Simulation summary

formula & symmetry & case & method & remark & magnetization M [μB/atom] & measured \\
\hline
monoclinic Na$_{2}$Co$_{2}$TeO$_{6}$ & - & - & r2SCAN+rVV10 & - & 0.55 & - \\
GdVO3 & Pm-3m & on the lattice of PrVO3 & v2-sregTM & doubtful & 1.65 & - \\
cubic Y$_{2}$MnS$_{4}$ & Fd$\bar{3}$m & uniaxially strained by +3% along [001] & HSE & - & 0.71 & - \\
monoclinic MnRuIr$_{4}$ & P2/m & - & rev-vdW-DF2 & - & 0.25 & - \\
cubic TiIrCo$_{4}$ & F$\bar{4}$3m & +2.4% strain along [001], no Poisson relaxation & r²SCAN & doubtful & 1.17 & - \\
orthorhombic V$_{2}$Fe$_{3}$Pt$_{3}$ & Pmmm & - & MGGAC & doubtful & 0.46 & - \\
monoclinic Ca$_{2}$Cu$_{2}$Cr$_{2}$TeS$_{5}$ & Pm & - & mBJ & - & 0.50 & - \\
Co2Pt & Cmcm & -1.2% uniaxial strain along [100] & DFT-LDA & - & 1.26 & - \\
Fe6GaGe & P-6m2 & -2% biaxial strain in the (0001) plane & WC & - & 1.59 & - \\
orthorhombic Cr$_{2}$OTeBr$_{2}$ & Pmmn & at 1 GPa & r²SCAN & - & 1.05 & - \\
Heusler TiCo$_{2}$Al & Fm$\bar{3}$m & uniaxially strained by +1% along [001] & LDA+SOC & - & 0.15 & unstrained TiCo2Al (L2_1, Fm-3m): saturation moment per atom = 0.175 μB \\
Fe5Pt3 & I-4m2 & at 6 GPa & r²SCAN & - & 1.95 & - \\
rhombohedral In$_{2}$PbFeCl$_{6}$ & R$\bar{3}$ & - & AM05 & - & 0.40 & - \\
Ba2CuOsO6 & I4/m & -1.5% biaxial strain in the (001) plane & HSE & doubtful: the run may have ended in a false, metastable or unconverged electronic or spin state & 0.30 & - \\
rhombohedral FeCl$_{2}$F$_{6}$ & R$\bar{3}$ & at 6 GPa & r2SCAN+D3(BJ) & - & 0.22 & - \\
tetragonal Fe$_{7}$Pt$_{9}$ & I4/mmm & - & r²SCAN & not the ground state & 0.28 & - \\